Simulation summary

We ran r²SCAN+rVV10 on rhombohedral Se8TiV3 (No. 166) and found that its quadrupole coupling size (V) is 4.81 MHz and its highest NQR line (V) is 1.00 MHz.
We ran r2SCAN meta-GGA on hexagonal B2Mn3Nb (No. 191) and found that its quadrupole coupling size (Mn) is 59.7 MHz, its highest NQR line (Mn) is 17.5 MHz, its field gradient Vzz (B) is -0.92 ×10²¹ V/m², its field gradient's asymmetry (B) is 0.00, its quadrupole coupling size (B) is 0.904 MHz and its highest NQR line (B) is 0.452 MHz.
When orthorhombic GeK2P2 (No. 72) is calculated with r²SCAN+rVV10, the quadrupole coupling size (Ge) is 6.20 MHz, the highest NQR line (Ge) is 0.993 MHz, the field gradient Vzz (P) is -8.71 ×10²¹ V/m² and the field gradient's asymmetry (P) is 0.87.
When LaOBr (P4/nmm) is calculated with r2SCAN meta-GGA, the quadrupole coupling size (O) is 0.107 MHz, the highest NQR line (O) is 0.032 MHz, the field gradient Vzz (Br) is -2.66 ×10²¹ V/m², the field gradient's asymmetry (Br) is 0.00, the quadrupole coupling size (Br) is 19.8 MHz and the highest NQR line (Br) is 9.91 MHz.
We ran r2SCAN meta-GGA on La6CoIn2Ga (R-3) and found that its quadrupole coupling size (Co) is 5.62 MHz, its highest NQR line (Co) is 1.11 MHz, its field gradient Vzz (In) is 6.73 ×10²¹ V/m², its field gradient's asymmetry (In) is 0.02, its quadrupole coupling size (In) is 126 MHz and its highest NQR line (In) is 20.9 MHz.
When monoclinic Cs3O3SV (No. 11) is calculated with r²SCAN+rVV10, the quadrupole coupling size (S) is 6.23 MHz and the highest NQR line (S) is 3.12 MHz.
We ran r2SCAN meta-GGA on rhombohedral B6Co2Pr5 (No. 166) and found that its quadrupole coupling size (B) is 0.538 MHz and its highest NQR line (B) is 0.269 MHz.
When trigonal Br6CaKY (No. 163) is calculated with r²SCAN+rVV10, the quadrupole coupling size (Ca) is 0.199 MHz, the highest NQR line (Ca) is 0.043 MHz, the field gradient Vzz (Y) is -0.165 ×10²¹ V/m², the field gradient's asymmetry (Y) is 0.00, the field gradient Vzz (Br) is -8.01 ×10²¹ V/m² and the field gradient's asymmetry (Br) is 0.73.
When tetragonal Ge2Ni2Tb (No. 139) is calculated with r2SCAN meta-GGA, the quadrupole coupling size (Ge) is 37.2 MHz and the highest NQR line (Ge) is 6.20 MHz.
When monoclinic CaGaLiP2 (No. 12) is calculated with r2SCAN meta-GGA, the quadrupole coupling size (Ca) is 3.01 MHz, the highest NQR line (Ca) is 0.642 MHz, the field gradient Vzz (Ga) is 1.05 ×10²¹ V/m², the field gradient's asymmetry (Ga) is 0.99, the quadrupole coupling size (Ga) is 4.34 MHz and the highest NQR line (Ga) is 2.50 MHz.
When tetragonal MnPt2Zn (No. 123) is calculated with r2SCAN meta-GGA, the quadrupole coupling size (Zn) is 3.37 MHz and the highest NQR line (Zn) is 1.01 MHz.
When RbNa2Te4 (C2/c) is calculated with r²SCAN+rVV10, the quadrupole coupling size (Na) is 1.36 MHz and the highest NQR line (Na) is 0.743 MHz.
We ran r2SCAN meta-GGA on Ni5InGa2 (I4/mmm) and found that its quadrupole coupling size (Ga) is 9.73 MHz and its highest NQR line (Ga) is 4.86 MHz.
We ran r²SCAN+rVV10 on orthorhombic Br2FGa (No. 52) and found that its quadrupole coupling size (Br) is 364 MHz, its highest NQR line (Br) is 182 MHz, its field gradient Vzz (F) is 13.8 ×10²¹ V/m² and its field gradient's asymmetry (F) is 0.34.
When monoclinic Cl6CsTiZn (No. 5) is calculated with r²SCAN+U+rVV10, the quadrupole coupling size (Zn) is 1.29 MHz, the highest NQR line (Zn) is 0.345 MHz, the field gradient Vzz (Ti) is 8.58 ×10²¹ V/m², the field gradient's asymmetry (Ti) is 0.52, the quadrupole coupling size (Ti) is 51.2 MHz and the highest NQR line (Ti) is 10.7 MHz.
When orthorhombic AlNiO4Sc (No. 74) is calculated with r²SCAN+U, the quadrupole coupling size (Sc) is 8.41 MHz, the highest NQR line (Sc) is 1.68 MHz, the field gradient Vzz (Al) is -0.57 ×10²¹ V/m², the field gradient's asymmetry (Al) is 0.02, the quadrupole coupling size (Al) is 2.01 MHz and the highest NQR line (Al) is 0.602 MHz.
When tetragonal AsNi2Y5 (No. 140) is calculated with r2SCAN meta-GGA, the quadrupole coupling size (As) is 4.50 MHz and the highest NQR line (As) is 2.25 MHz.
We ran r2SCAN meta-GGA on tetragonal FeHfMnNb (No. 99) and found that its quadrupole coupling size (Nb) is 10.1 MHz, its highest NQR line (Nb) is 1.68 MHz, its field gradient Vzz (Mn) is 0.81 ×10²¹ V/m², its field gradient's asymmetry (Mn) is 0.00, its quadrupole coupling size (Mn) is 6.47 MHz and its highest NQR line (Mn) is 1.94 MHz.
We ran r²SCAN+U on monoclinic CaF5Ti (No. 15) and found that its quadrupole coupling size (Ti) is 21.0 MHz and its highest NQR line (Ti) is 4.17 MHz.
We ran r²SCAN+rVV10 on rhombohedral Cs4I8K3Rb (No. 166) and found that its quadrupole coupling size (K) is 0.492 MHz and its highest NQR line (K) is 0.251 MHz.
When monoclinic Ba6ClGe2I3 (No. 12) is calculated with r²SCAN+rVV10, the quadrupole coupling size (Cl) is 4.22 MHz and the highest NQR line (Cl) is 2.12 MHz.
When Ba2Au4Zn3Bi (P-4m2) is calculated with r2SCAN meta-GGA, the quadrupole coupling size (Bi) is 303 MHz and the highest NQR line (Bi) is 50.5 MHz.
We ran r²SCAN+U+rVV10 on monoclinic Br4CoMn (No. 12) and found that its quadrupole coupling size (Mn) is 4.22 MHz and its highest NQR line (Mn) is 1.18 MHz.
We ran r2SCAN meta-GGA on orthorhombic Bi2F11Zn (No. 72) and found that its quadrupole coupling size (Zn) is 21.3 MHz and its highest NQR line (Zn) is 6.21 MHz.